Formula; Space group; Case; Functional; Remark; Result
Ge(111), with one H on each top Ge atom; -; etch step (*Ge)3GeF + HF(g) + HF(g) → (*Ge)2GeF2 + *GeH + HF(g) (HF breaking the Ge-Ge back bond, with a second HF as the proton's relay), 1.25 nm² cell; rev-vdW-DF2//r2SCAN+rVV10; not checked against measurements; "co-adsorption energy of both molecules before reaction (negative if bound) -0.86 eV; reaction energy (from the separated reactants to the separated products) 0.35 eV; reaction energy (from the separated reactants to the adsorbed products, before desorption) -0.03 eV; desorption energy of the gaseous product 0.38 eV"
the reaction SiH3SiH* → SiH3* + SiH* on Si-terminated hexagonal MoSi2(10-11); -; -; r2SCAN+rVV10//rev-vdW-DF2; "the same calculation in rev-vdW-DF2 missed its lab check; the surface itself rearranges; an earlier saddle may be higher"; activation barrier from the adsorbed reactant 0.71 eV
ilmenite-type YScO3; -; stress-free, space group R-3; r2SCAN+rVV10; "not checked against measurements; the ilmenite-type cell's phonons weren't tested"; "mean bond length of Y 2.267 Å; effective coordination number of Y 5.8; mean bond length of Sc 2.126 Å; effective coordination number of Sc 5.9"
S at the Σ5 (210)[001] symmetric tilt grain boundary in bcc Mo; -; one solute atom per 0.89 nm²; r²SCAN; this method missed its lab check; segregation energy from a substitutional site in bulk Mo (negative if bound) (most stable site) -2.70 eV
β-Si3N4; P63/m; P on N's site, charge -1, spin 1/2, on the N site with 3 Si at a mean 1.74 Å, about C1 symmetry, nucleus: Si with 4 N at 1.71 to 1.73 Å, 4.77 Å from the atom with the most spin; DD-PBE0 on HSE06 geometries; "this charge is never the stable one; the isotropic part lacks core polarization"; "isotropic ²⁹Si hyperfine coupling a -71.7 MHz; axial ²⁹Si hyperfine coupling b (A∥ = a + 2b) -3.45 MHz"
interstitial H in amorphous Ga2O3; -; mean over sites; HSE; "a learned potential made the glass; not checked against measurements; some of its traps are shallow in r2SCAN, and may ionise in a larger cell"; energy as a hydroxyl beside two trapped electrons less that as a hydride (charge -1) -0.16 eV
clean Ru(0001) surface; -; Mo atom (bonded to 6 F, and to Ru of the surface) of intact adsorbed MoF6, adsorbed at a surface density of 0.99 × 10¹⁴ per cm²; PBEsol ΔSCF on r2SCAN+rVV10 geometries; "not checked against measurements; at best metastable, as a reacted form is lower; less sure for a transition metal in a compound"; core-level Mo 3d5/2 binding-energy shift (relative to Mo bonded to 6 F in gaseous MoF6, after adding the adsorbate-free surface's work function) -7.47 eV
PF3 adsorbed on Ir(111) precovered with 5.6 CO per nm²; -; 1.61 nm² cell; rev-vdW-DF2; -; "net Bader charge on the adsorbate 0.15 e; work function change on adsorption -0.04 eV; highest harmonic wavenumber of the adsorbate 845 cm-1"